[SevenNet-l3i5 (machine-learned potential)] WPd4 (I4/m, no. 87): shear modulus (Hill average) = 54.92 GPa, Young's modulus (Hill average) = 151.0 GPa, elastic constant C11 = 273.5 GPa, elastic constant C12 = 160.6 GPa, elastic constant C13 = 176.0 GPa, elastic constant C33 = 235.2 GPa
[PET-OMat-S (machine-learned potential)] BaAg2SnSi (I4mm, no. 107): formation energy = -0.31 eV per atom
[DFT-PBEsol] InAlO3 (R3c, no. 161), under biaxial strain of -0.5% in the (0001) plane: electron effective mass = 0.29 electron masses
[DFT (r2SCAN)] CsCrTeO6 (P312, no. 149), 5 GPa (remark: doubtful): hole mass (harmonic mean over directions) = 3.304 m_e
[DFT (r2SCAN)] MAX-phase Ti2GaC, under biaxial strain of +1.5% in the (11-20) plane: strain normal to the (11-20) plane = -0.599 %
[DFT (r2SCAN)] HfZr2N (Immm, no. 71), under biaxial strain of -1.5% in the (001) plane: lattice constant a = 3.303 Å, lattice constant b = 4.304 Å, lattice constant c = 9.971 Å, density = 8.786 g/cm³, mean distance to the nearest neighbour = 2.208 Å, shortest distance from Zr to its first shell of neighbours = 2.265 Å
[HSE06+D3] lithium metaarsenite (P4/nmm, no. 129): calculated smallest direct gap = 1.812 eV, median energy of the optical transitions = 5.055 eV
[DFT (r2SCAN)] α-yttrium fluorosulfide (P4/nmm, no. 129): bulk modulus = 114 GPa